Simulation summary

BaTeO4 in No. 14 by r2SCAN → calculated density 5.37 g/cm3, energy above the lowest-energy combination of other phases -45 meV atom⁻¹, E_coh 4.56 eV atom⁻¹
Li4HfS4 in I-42m by r2SCAN → average volume per atom 21.9 Å^3/atom
V6NiSi in No. 200, (312) surface plane by r2SCAN → WF 4.00 eV
Hg7Zn8SnS16 in No. 1, start: r²SCAN by GW (G₀W₀@r2SCAN) → calculated bandgap energy 1.21 eV
Sr2Zn5Ga3 in P4mm by r2SCAN → fully quasi-harmonic mean linear thermal expansivity at T = 300 K computed with r2SCAN 22.0 ppm/K, proportion of the positive part of the thermal expansion coefficient α at 300 K cancelled by phonons with Grüneisen parameter γ < 0, from the r2SCAN functional 0.00 %
Ca2Hf3O8 in No. 12 by r2SCAN → total magnetic moment per atom 0.00 Bohr magnetons per atom
AgCd2InS4 in No. 31 by evGW0 from r2SCAN → minimum direct band gap (evGW0) 2.14 eV
CuPt-ordered Ga0.5Al0.5As by HSE06 with spin-orbit coupling where it matters, averaged at 300 K, over all directions → HSE06 mean hole effective mass mh* 0.47 m_0
U2Pt3Al in P63/mmc by r2SCAN → bulk modulus B0 162 GPa
U3Fe6Ge2 in No. 229 by r2SCAN → calculated density 11.40 g/cm3, energy above the lowest-energy combination of other phases 25 meV atom⁻¹, E_coh 4.89 eV atom⁻¹, DOS(EF) 0.99 per eV per atom
SrTi7Ta8C16 in No. 2 by PBEsol → bulk modulus B0 278 GPa
TaCo in No. 166 by r2SCAN → G 101 GPa, elastic modulus (E) 259 GPa
gamma-MoC by r2SCAN+rVV10 → total magnetic moment per atom 0.00 Bohr magnetons per atom
C6O2N4F6 in No. 14, (10-2) surface plane by r2SCAN+rVV10 → specific surface energy 0.13 J m-2
wurtzite-stannite Cu2CdGeS4 in No. 31 by the study of doping limits (r2SCAN, against HSE06's band edges) → n-type pinning energy below the CBM 0.61 eV, p-type Fermi-level pinning energy above the valence-band maximum 0.17 eV, larger of the n-type and p-type doping limits 0.61 eV
RbPbBr3 in Pnma by DD-r2SCANH with spin-orbit coupling → offset of the lowest direct gap above the band gap computed with DD-r²SCANH 0.13 eV
Sr2TmBiO6 in No. 14, (10-1) surface plane by r2SCAN → specific surface energy 1.27 J m-2
X2-Lu2SiO5 in No. 15, (10-1) surface plane by r2SCAN → specific surface energy 1.15 J m-2
Li3LaSb2 in P-3m1 by HSE06 → calculated minimum direct band gap 1.15 eV, calculated electronic band gap Eg with SOC included 0.26 eV
LuCu2O4 in No. 88 by r2SCAN → formation energy -1.89 eV atom⁻¹
Ba2AgO3 in Immm by r2SCAN → calculated density 6.55 g/cm3, energy above the lowest-energy combination of other phases -44 meV atom⁻¹, E_coh 4.62 eV atom⁻¹
BaAlBO4 in No. 8, (20-1) surface plane by r2SCAN (remark: may be polar) → specific surface energy 1.16 J m-2
PrH2I in R-3m by r2SCAN+rVV10 (remark: 4f moments left out) → total magnetic moment per atom 0.00 Bohr magnetons per atom
SmCoAsO in No. 129 by r2SCAN (remark: 4f moments left out; the magnetic order is undecided) → maximum on-site magnetic moment 0.62 Bohr magnetons, volume magnetization μ0M 0.10 T, magnitude of the spin polarisation P at the Fermi energy 35 %, FM stabilisation energy against the most favourable competing order 0.0 meV per magnetic atom
InSnTe in No. 166 by the single-layer tool (HSE06, on r2SCAN+rVV10's structure) → HSE06 band gap of the free-standing monolayer 0.86 eV
Li2SrP2 in No. 139 by r2SCAN → average volume per atom 18.5 Å^3/atom
Zr10Hg3Sb3 in No. 189 by r2SCAN → G 59 GPa, elastic modulus (E) 151 GPa
KNbS2 in P63/mmc by HSE06 → calculated bandgap energy 1.29 eV
CrB-type YSi in Cmcm, (010) surface by r2SCAN (remark: on (010), N next to Y, H to Si and Y) → dissociation barrier of adsorbed NH3 (r2SCAN) 0.91 eV, kinetic barrier to dissociative adsorption of NH3 gas with the r2SCAN meta-GGA 0.02 eV, r2SCAN final-state (FS) energy of NH3 split into neighbouring adsorbates -1.27 eV, TS energy for NH3 bond scission calculated with the r2SCAN meta-GGA 0.017 eV
AgCdGaTe3 in No. 8 by derived from HSE06, and from the study of doping limits (r2SCAN+rVV10, against HSE06's band edges) → energy span from the hole-doping limit to the electron-doping limit 0.64 eV
ordered Hg0.5Cd0.5Te in No. 122 by HSE06 → calculated bandgap energy 0.70 eV
Ca5Ni17Ge8 in No. 38, (011) surface plane, spin polarization neglected by r2SCAN → specific surface energy 1.20 J m-2